- Mg3Ir2PdIn3 in P-62m: PBEsol (remark: without LO-TO splitting) highest zone-center phonon frequency 301 cm⁻¹